First-principles data

When an ordered monolayer of the phosphonic acid C18H39O3P (R-PO(OH)2 → RPO3H* + H*, R = octadecyl, H* on a surface anion) on clean rutile TiO2 (110) surface (3.49 × 10¹⁴ molecules/cm², 2 per cell) is calculated with optB88-vdW on rev-vdW-DF2 geometries (remark: this kind of calculation missed its lab check; sensitive to the slab's thickness; such changes were mostly too negative; protons moved, so the layer isn't quite the equation's product), the change in work function on coating (the step in the vacuum level, with no band bending) is -1.40 eV.